Computed values

r2SCAN gives Li3Fe4NbO8 (lithium iron niobium oxide) (No. 12) a calculated Eg sampled on the k-grid (possibly larger than the full-zone gap, set to 0 when less than 0.1 eV) of 0.58 eV.
PBE+U predicts that Li2CuMn3O8 (lithium copper manganese oxide) (No. 166) has a calculated Eg sampled on the k-grid (possibly larger than the full-zone gap, set to 0 when less than 0.1 eV) of 0.00 eV.
PBE gives Fe4SbAs (No. 216) a calculated Eg sampled on the k-grid (possibly larger than the full-zone gap, set to 0 when less than 0.1 eV) of 0.00 eV.
PBE+U predicts that Sr3MnVO6 (strontium manganese vanadium oxide) (No. 167) has a calculated Eg sampled on the k-grid (possibly larger than the full-zone gap, set to 0 when less than 0.1 eV) of 1.33 eV.
r2SCAN gives Ca6Mn3FeO12 (calcium manganese iron oxide) (No. 155) a calculated Eg sampled on the k-grid (possibly larger than the full-zone gap, set to 0 when less than 0.1 eV) of 0.83 eV.
PBE+U predicts that BaAg2V2O7 (barium silver vanadium oxide) (No. 139) has a calculated Eg sampled on the k-grid (possibly larger than the full-zone gap, set to 0 when less than 0.1 eV) of 0.41 eV.
r2SCAN predicts that HgP2Cr2O8 (No. 70) has a calculated Eg sampled on the k-grid (possibly larger than the full-zone gap, set to 0 when less than 0.1 eV) of 1.29 eV.
PBE gives LaY3Mn4Si4 (lanthanum yttrium manganese silicide) (No. 99) a calculated Eg sampled on the k-grid (possibly larger than the full-zone gap, set to 0 when less than 0.1 eV) of 0.00 eV.
r2SCAN gives AgNiCrO4 (silver nickel chromium oxide) (No. 11) a calculated Eg sampled on the k-grid (possibly larger than the full-zone gap, set to 0 when less than 0.1 eV) of 0.00 eV.
PBE+U predicts that AgAuNi2O4 (silver gold nickel oxide) (No. 194) has a calculated Eg sampled on the k-grid (possibly larger than the full-zone gap, set to 0 when less than 0.1 eV) of 0.00 eV.
PBE gives PrNi2Ge3 (praseodymium nickel germanide) (No. 139) (remark: 4f levels left out) a calculated Eg sampled on the k-grid (possibly larger than the full-zone gap, set to 0 when less than 0.1 eV) of 0.00 eV.
PBE+U predicts that NaMnPbO4 (sodium manganese lead oxide) (No. 63) has a calculated Eg sampled on the k-grid (possibly larger than the full-zone gap, set to 0 when less than 0.1 eV) of 0.56 eV.
r2SCAN gives AgTlV2O6 (silver thallium vanadium oxide) (No. 15) a calculated Eg sampled on the k-grid (possibly larger than the full-zone gap, set to 0 when less than 0.1 eV) of 2.08 eV.
r2SCAN gives V2Mn2O3F9 (No. 1) a calculated Eg sampled on the k-grid (possibly larger than the full-zone gap, set to 0 when less than 0.1 eV) of 0.10 eV.
r2SCAN gives CsCrOF3 (No. 55) a calculated Eg sampled on the k-grid (possibly larger than the full-zone gap, set to 0 when less than 0.1 eV) of 0.80 eV.
PBE predicts that Mn2Ga2Ge (manganese gallium germanide) (No. 116) has a calculated Eg sampled on the k-grid (possibly larger than the full-zone gap, set to 0 when less than 0.1 eV) of 0.00 eV.